{"formula": "LiTh4Sb2Te3", "sg": "R-3m", "case": "compare: mixture", "xc": "GGA-PBEsol", "PBEsol equilibrium volume [Å3/atom]": 30.07, "PBEsol formation enthalpy ΔHf at 0 K [eV per atom]": -1.008}
{"formula": "LuSeI", "sg": "Pmmn, no. 59", "xc": "vdW-DF3-opt2", "ρ_calc [g/cm³]": 6.41, "formation energy with respect to competing phases [meV per atom]": -3}
{"formula": "solid solution of 5% Ge in Si grown at 700 °C and containing 10^18.5 Ga dopant atoms per cm³", "xc": "VASP (PBEsol with hybrid band edges)", "log10 of the p-type carrier density in 1/cm³": 18.35}
{"formula": "WBe4O7", "sg": "F-43m, no. 216", "xc": "r²SCAN", "ρ_calc [g/cm³]": 5.04, "formation energy with respect to competing phases [meV per atom]": 36, "atomization energy per atom [eV per atom]": 6.31}
{"formula": "CsCl-type PbLi", "xc": "PET-OMat, on slabs that it relaxed and DFT didn't", "area-weighted surface energy ⟨γ⟩ from the Wulff construction (MLIP-relaxed slabs, no DFT relaxation) [J/m²]": 0.41, "Wulff area fraction of the predominant crystal form, from slabs optimized solely with a machine-learned interatomic potential [%]": 78, "Wulff shape flatness (slabs relaxed with an MLIP only)": 1, "equilibrium morphology elongation from slabs optimized solely with a machine-learned force field": 1, "ECS sphericity from surface slabs optimised with an ML potential alone": 0.94}
{"formula": "Be in 4 nm of Ga23In13N36", "xc": "HSE06 with charge correction, with the valence edge from PBE+U shifted to HSE06", "defect energy level relative to the valence band maximum [eV]": 0.7419}
{"formula": "CaLi2O2", "sg": "P-3m1, no. 164", "xc": "PBE0", "PBE0 band gap [eV]": 7.13}
{"formula": "GaFeO2Cl2", "sg": "P2_1, no. 4", "xc": "r2SCAN+U", "ρ_calc [g/cm³]": 3.00, "formation energy with respect to competing phases [meV per atom]": 48}
{"formula": "RbSn2F5", "sg": "P21/m", "xc": "r2SCAN+rVV10", "volume [Å3/atom]": 18.5}
{"formula": "YAP (yttrium monoaluminate)", "xc": "G0W0 from r2SCAN, before the exciton", "calculated fundamental gap from G0W0 without electron–hole interaction [eV]": 8.37}
{"formula": "Zn2Pb5F14", "sg": "Cmce, no. 64", "xc": "r²SCAN", "ρ_calc [g/cm³]": 8.00, "formation energy with respect to competing phases [meV per atom]": 9, "atomization energy per atom [eV per atom]": 3.96}
{"formula": "Si: the Si(001) surface with 4 N and 2 H added, structure 331fc8", "xc": "Our DFT code (PBEsol)", "E − E_initial [eV]": -4.59}